DFT results

When NbSbO5 (Cc, monoclinic) is calculated with r²SCANh, the calculated bandgap energy is 3.38 eV.